Simulation summary

At the DFT-r2SCAN level, Bi1 F6 Hg1 Li1 (P3) (uniaxially strained by +1% along [0001], zero transverse strain) shows a minimum optical phonon frequency ω_min at the Γ point (imaginary modes negative) of 42.06 1/cm, an average high-frequency dielectric constant of 3.187, a directionally averaged long-wavelength refractive index of 1.785 and a birefringence n∥ − n⊥ relative to the optic axis of 0.038. At the DFT-PBEsol level, Cs2Na2Mg4As3P (I4mm) (at 2 GPa) shows a minimum optical phonon frequency ω_min at the Γ point (imaginary modes negative) of 59.27 1/cm. According to DFT-PBEsol, C3 Nb1 V1 W1 (I4mm) has a minimum optical phonon frequency ω_min at the Γ point (imaginary modes negative) of 135.5 1/cm. At the DFT-PBEsol level, ordered SnS1.5Se0.5 (Ima2) (under biaxial strain of -1% in the (001) plane) shows a minimum optical phonon frequency ω_min at the Γ point (imaginary modes negative) of 52.53 1/cm, a directionally averaged lattice thermal conductivity κL at 300 K of 4.964 W/(m K) and a mean κ_lat of the monoisotopic crystal at T = 300 K of 5.034 W/(m K). At the DFT-HSE06 level, Ir1 Si1 Sr1 (P4/nmm) shows a minimum optical phonon frequency ω_min at the Γ point (imaginary modes negative) of 96.82 1/cm. According to DFT-r2SCAN, Rb2LiRhBr6 (P-3m1) has a minimum optical phonon frequency ω_min at the Γ point (imaginary modes negative) of 27.50 1/cm, an average high-frequency dielectric constant of 3.426 and a directionally averaged long-wavelength refractive index of 1.851. At the DFT-PBEsol level, Al2 In1 N3 (I-4m2) (under biaxial strain of -0.5% in the (001) plane) shows a minimum optical phonon frequency ω_min at the Γ point (imaginary modes negative) of 154.0 1/cm, an average high-frequency dielectric constant of 5.643 and a directionally averaged long-wavelength refractive index of 2.375. At the DFT-PBEsol level, Cu1 Ir2 Rh1 (I-4m2) shows a minimum optical phonon frequency ω_min at the Γ point (imaginary modes negative) of 141.7 1/cm, an e-ph resistivity at 300 K (I ∥ ab) of 9.256 uOhm cm, a ρc (phonon-limited, 300 K) of 28.70 uOhm cm, an electron-phonon mass enhancement parameter λ of 0.358 and an electronic mean free path at T = 300 K of 6.072 nm.